Simulation summary

| Crystal | Case | Functional | Remark | Static k-value in the a direction | Total (electronic + ionic) dielectric constant along b | Static k value in the c direction |
|---|---|---|---|---|---|---|
| Sr₄Sn₃O₁₀ (Ruddlesden-Popper) | zero-stress geometry, space group P21/c, axes from the ideal Ruddlesden-Popper cell, a ≤ b, one domain, T = 0 K, clamped lattice | DFT (LDA) | the Ruddlesden-Popper cell can't hold tilts that may lower it | 16.6 | 16.6 | 13.7 |